monolayer of AlInS3 adopting the α-In2Se3 structure, layer sequence S–In–S–Al–S from top to bottom, reversed form (fourfold metal above) on the polar form's lattice, polar form being the one with its fourfold metal below
functional: LDA
remark: not checked against measurements
energy relative to the polar form: 109.20 meV per 5-atom cell
electrostatic potential step (vacuum above minus below): 1.714 V

amorphous mixed oxide of indium, gallium and zinc in the atomic proportions 1:2:1, Zn atom (bonded to 4 O; 3.47 Å from the defect) at interstitial H (charge +1; as a hydroxyl; nearest metals In at 2.6 Å, Zn at 2.7 Å, In at 2.8 Å, Zn at 2.9 Å and In at 3.0 Å)
functional: r2SCAN
remark: not checked against measurements; a learned potential made the glass; without the cell's charged background, about 0.2 eV higher per unit of positive charge; with the core hole its sign may differ
initial-state Zn 1s binding-energy shift (relative to its element's mean in the defect-free film): -0.02 eV
initial-state Zn 1s binding-energy shift (relative to the same atom without the defect): 0.05 eV

amorphous indium gallium zinc oxide (In:Ga:Zn = 4:1:1 in atomic ratio) with interstitial oxygen, site hosting a peroxo group at defect charge 0, one O bound to two In (2.15, 2.37 Å) and the other to three In (2.15, 2.28, 2.38 Å)
functional: r2SCAN
remark: a learned potential made the glass; not checked against measurements, and a related check on crystals missed; a single hole may be bound too weakly; one site in one model; includes a lasting rearrangement of the glass
transition level below conduction band (0/-1): 0.52 eV
transition level above valence band (0/-1): 0.61 eV
transition level above valence band (-1/-2): 0.41 eV

Pt in Fm-3m, Y on Pt's site at the coherent twin boundary on (111)
functional: PBEsol on r2SCAN geometries
remark: not checked against measurements
segregation energy (on the site nearest the fault plane, negative if bound): -0.089 eV
segregation energy (on the lowest site near the fault, negative if bound): -0.167 eV

Ir_Co in CoSi(100) (Co/Si-terminated, site depth 0.1 Å)
functional: r2SCAN+rVV10 on rescaled rev-vdW-DF2 geometries
remark: the same calculation in rev-vdW-DF2 missed its lab check on pure metals; the slab may have a lower magnetic state
segregation energy (from the like site 4.3 Å deep, negative if this site is favored): -0.74 eV

the aqueous cleavage of the Si-Br bond of Si(SiH3)3-Br (a cluster model of silicon after a halogen's etch) by F⁻, 6 further explicit waters, etchant at 1 mol/L, associative path
functional: ωB97M-V/C-PCM//B3LYP-D4
remark: this method missed its lab check; no saddle was found, so a constrained structure stands in for it
Gibbs energy of the first transition state relative to the separated reactants (Si-F forms, 25 °C): 32.2 kJ/mol
Gibbs energy of the second transition state relative to the separated reactants (Si-Br breaks, 25 °C): -42.1 kJ/mol

AlSb (F-43m) with C on 6.25% of the Sb sites (1.1×10²¹ cm⁻³), periodic array of neutral dopants, at the undoped r2SCAN+rVV10 lattice, no spin-orbit coupling
functional: TASK on r2SCAN geometries
remark: the same calculation in HSE06 missed its lab check
calculated change in the band gap (undoped host with as many holes in jellium): 0.039 eV
optical effective mass (undoped host with as many holes in jellium): 0.437 m_e
unscreened plasma energy (undoped host with as many holes in jellium): 1.84 eV

cleavage reaction H2O2(a) → 2 OH(a) on the CH2CHCH2-covered Rh(111) facet (3.0 CH2CHCH2 per square nanometre), in-plane cell area 1.01 nm²
functional: RPBE//rev-vdW-DF2
remark: the clean surface's value is doubtful
energy of the transition state less that on the clean surface, both relative to the gas: 0.28 eV

Ge4Se3S in P-1, tungsten at an interstitial site (W(i)), atomically ordered alloy
functional: HSE06
remark: a lower state may be missing; spin-orbit coupling matters here, and is left out; less sure for a partly filled d or f shell; a charge may not be stable; this method missed its lab check
transition level above valence band (+1/0): 0.70 eV
transition level below conduction band (+1/0): 0.76 eV
transition level above valence band (-2/-3): 1.45 eV
transition level below conduction band (-2/-3): 0.01 eV

α-cristobalite SiO2(101) surface with 4.9 single silanol groups per nm², band of the O-H stretch of weakly hydrogen-bonded OH bonded to Si (the highest in wavenumber of 3 such; one mode per cell) at the reacting site after the step Hf-O-H* + HfCl4 → Hf-O-HfCl3* + HCl (earlier: HfCl4 binds at O-H and loses Cl as HCl, then H2O replaces the grafted group's Cl with OH, releasing HCl (three times)), in-plane cell area of 1.6 nm²
functional: rev-vdW-DF2
remark: the product may have lower forms
mean length of the stretching bonds: 0.978 Å

hydrolysis of the In–P bond in the InP cluster model In(OH)2(H2O)-PH2 by H2O in aqueous solution, hydrolysis in pure water, 4 additional explicit water molecules
functional: ωB97M-V/SMD//B3LYP-D4
remark: this method missed its lab check; the metal has fewer neighbors than in many solids, so may react far more easily than its film; the metal may hold too few waters; ωB97M-V's barriers on metals are below measured ones
log10 of the Eyring rate per bond in s⁻¹ (25 °C, in pure water): -4.7

gas-phase dissociation Se(NHMe)(NEtMe) → Se(NHMe) + NEtMe
functional: PBE0-D3(BJ)//ωB97X-D3(BJ)
remark: not checked against measurements
bond dissociation energy at 0 K: 1.74 eV

(benzene)(1,3-cyclohexadiene)ruthenium adsorbed on bare Cu2O(111), coverage 0.81 per nm², intact
functional: r2SCAN+rVV10
remark: partly dissociated, with a bond stretched by over 18%; the surface is metastable, as it has a lower form
largest change in C-H bond length on adsorption: 0.015 Å

Nb in Im-3m, interstitial He at the 1/2⟨111⟩ screw dislocation, Burgers vector 1/2⟨111⟩, line along ⟨111⟩, one defect per 8.5 Å of line
functional: PBEsol
remark: the same calculation in r2SCAN missed its lab check in other metals; only the best place tried, as it's hardly bound or is repelled
binding energy to the dislocation (positive if they attract): -0.01 eV

MgZn7Se8 in F-43m, B on Zn's site, an ordered alloy, on the 24g site with 4 Se neighbours at a mean 2.46 Å
functional: r2SCAN with HSE06 band edges
remark: this method missed its lab check
highest stable charge: 1 e
lowest stable charge: 0.00 e

diamond cubic Si, chromium–tin complex (Cr(i)–Sn(Si)), q = +1, S = 5/2, approximately C_2v symmetry
functional: PBEsol on HSE06 geometries
net spin on all the Cr atoms: 3.33 electrons
net spin on all the Si atoms: 1.61 electrons
net spin on all the Sn atoms: 0.07 electrons

amorphous In-Ga-Zn oxide (In:Ga:Zn = 5:1:3), O atom (bonded to 3 In and 1 Zn; 3.30 Å from the defect) at an O vacancy with one H 3.0 Å away (charge -1; as H on metal; the missing O was bonded to 1 Ga and 2 Zn; the metals nearest to the vacant site are Ga at 1.6 Å, Zn at 1.7 Å, Zn at 2.0 Å, Zn at 3.0 Å and Zn at 3.2 Å)
functional: r2SCAN
remark: such values missed their lab check; a learned potential made the glass; it may ionize in a larger cell; metals trap two of the electrons, and in HSE06 such forms are almost never as stable as charge +1
quadrupole coupling C_Q of ¹⁷O: 1.70 MHz
field-gradient asymmetry η: 0.59

4H-SiC in P63mc, P on C's site next to P on Si's site, 4H polytype, charge +1, spin 1/2, on the hexagonal site of C and the quasi-cubic site of Si, about Cs symmetry, nucleus: C with 1 P at 1.80 Å and 3 Si at 1.90 to 1.91 Å, 1.8 Å from the atom with the most spin
functional: r2SCAN on HSE06 geometries
remark: this charge is never the stable one
net spin on the atom (in its Voronoi cell): 0.035 electrons

amorphous In-Zn oxide (In:Zn = 1:2), Zn atom (bonded to 5 O; to 4 O without the defect; 3.99 Å from the defect) at an O vacancy with one H 2.9 Å away (charge -1; as H on metal; the missing O was bonded to 1 In and 3 Zn; the metals nearest to the vacant site are Zn at 1.5 Å, Zn at 1.6 Å, Zn at 1.9 Å, In at 2.7 Å and In at 2.9 Å)
functional: r2SCAN
remark: such values missed their lab check; a learned potential made the glass; metals trap two of the electrons, and in HSE06 such forms are almost never as stable as charge +1
quadrupole coupling C_Q of ⁶⁷Zn: -21.1 MHz
field-gradient asymmetry η: 0.37

GaF3(01-12) surface at a six-coordinate site, top Ga atom (originally bonded to 6 F) carrying 1 TMEDA (TMEDA = tetramethylethylenediamine), surface area of 2.01 nm² per cell
functional: r2SCAN+rVV10
Bader charge of the Ga atom: 2.15 e
total Bader charge of the ligands: 0.46 e
outward displacement of the Ga atom: 0.03 Å
length of the Ga atom's shortest bond to the surface: 1.86 Å
number of the Ga atom's remaining bonds to the surface: 5

a single Mg adatom at a B step (with a triangular microfacet) of Au(111)
functional: RPBE
remark: the same calculation in r2SCAN+rVV10 missed its lab check on metal adatoms
adsorption energy at the step's foot, from the free atom (negative if bound): -2.244 eV

rearranged m-ZrO2(001) slab with HF adsorbed on the bare surface at an areal density of 16.8 nm⁻², surface area of 1.07 nm² per cell
functional: r2SCAN+rVV10
remark: a rebuilt layer, which a real surface needn't reach
mean Bader charge before the modification (lifted surface O bonded to 2 H of the added atoms): -1.26 e
mean Bader charge after the modification (lifted surface O bonded to 2 H of the added atoms): -1.23 e
mean length of the intact back bonds to Zr before the modification (lifted surface O bonded to 2 H of the added atoms): 1.992 Å
mean length of the intact back bonds to Zr after the modification (lifted surface O bonded to 2 H of the added atoms): 2.247 Å

hydroxylated monoclinic-phase HfO2(-111) slab with 2.3 on-top OH, 2.3 bridging OH and 2.3 H2O per nm², reaction O-H* + Ti(OiPr)4 → O-Ti(OiPr)3* + iPrOH (first ligand exchange), A = 1.31 nm² per surface cell
functional: rev-vdW-DF2//r2SCAN+rVV10
remark: r2SCAN+rVV10 missed its lab check on barriers; a higher saddle may lie on the way; includes a rearrangement after desorption
overall barrier (largest rise from any state to a later one, desorption included): 0.60 eV

hafnium nitride (HfN) in Fm-3m, chromium diffusing by the vacancy mechanism, substitutional on the Hf site, paired with V_Hf
functional: RPBE on r2SCAN geometries
magnetic moment of Cr (at the transition state): 2.06 μB

the sublimation 1/3 Ag3(C8H10F3N2)3(s) → AgC8F3H10N2(g) (C8H10F3N2 has SMILES CC(C)(C)c1cc(C(F)(F)F)[n-]n1), molecular crystal, space group P21/c, 4 formula units per primitive cell, an ordered model of a disordered crystal
functional: rev-vdW-DF2
remark: this method missed its lab check on differences between like compounds; this functional's sublimation energies depend on the pseudopotentials
static sublimation energy (no vibrations): 273.8 kJ/mol
sublimation enthalpy at 298 K (estimated as the static energy minus 2RT): 268.9 kJ/mol

reaction NbH3Cp2(g) + 13/3 SiH2I2(g) → NbSi2(s) + cyclo[CH(SiH3)CHCHCHCH](g) + 5/3 CH3CCH(g) + 4/3 SiI2(g) + 1/2 H2(g) + 6 HI(g)
functional: rev-vdW-DF2
remark: this method missed its lab check, putting depositions too far uphill
electronic reaction energy: 6.89 eV
reaction free energy with each gas at 1 bar (200 °C): 2.99 eV
reaction free energy with each gas at 1 bar (300 °C): 2.24 eV
reaction free energy with each gas at 1 bar (400 °C): 1.49 eV

a free-standing (010) film of 6 cation layers cut from polar orthorhombic (Pca21) HfO2, polar axis c, 2×1 cell, bare, doped with 2 Al for Hf and 1 O vacancy per 53 Å² cell, dopants in the second cation layer at the face with the higher vacuum level before doping
functional: r2SCAN on r2SCAN+rVV10 geometries
remark: not checked against measurements
solution energy (taking up corundum and giving off monoclinic HfO2): 0.463 eV per Al
change on doping in the vacuum-level step (face with the higher vacuum level before doping minus face with the lower vacuum level before doping): -0.39 eV

wurtzite AlN in P63mc, Os on Al's site, charge -2, spin 3/2, about C3v symmetry, nucleus: Os with 4 N at 2.10 to 2.21 Å, part of the defect and with the most spin
functional: HSE06
remark: transition-metal guests' couplings missed their lab check; the orbital term is left out, and may be large; the isotropic part lacks core polarization; in a test radical the isotropic part was over 25% off the all-electron value
axial ¹⁸⁹Os hyperfine coupling b (A∥ = a + 2b): 10.1 MHz

amorphous mixed oxide of indium, gallium and zinc in the atomic proportions 3:2:1, Ga atom (bonded to 4 O at 1.83 to 1.89 Å), melt-quench model no. 3, without defects
functional: r2SCAN with semicore states
remark: such values missed their lab check; a learned potential made the glass
quadrupole coupling C_Q of ⁷¹Ga: -18.6 MHz

sphalerite ZnTe, hydrogen–vacancy complex (H(i)–V(Zn)), charge state -1, C_3v symmetry
functional: PBEsol at r2SCAN's lattice
bond length H-Te (at the defect, 64-site cell, one k-point): 1.702 Å

monoclinic Ga2O3, calcium dopant on a gallium site (Ca(Ga)), charge 0, spin 1/2, on the Ga site with 6 O at a mean 2.00 Å, about C1 symmetry, nucleus: Ga with 4 O at 1.81 to 1.91 Å, 1.91 Å from the atom with the most spin
functional: PBEsol on HSE06 geometries
quadrupole coupling eQVzz/h of ⁶⁹Ga: 28.2 MHz
net spin on the atom (in its Voronoi cell): -0.003 electrons

Ga dangling bond (backed by three N) with added NH2 near the interface of Al2SiO5 on GaN(0001), distance from interface 1 0.8 Å, within GaN, (0001) Ga-face in contact with Al2SiO5
functional: HSE06
remark: one site in one model; a lower structure may be missing; the passivant also bonds to other atoms; its depth differs with its charge; this method missed its lab check
transition level above valence band of GaN (+2/0): 0.76 eV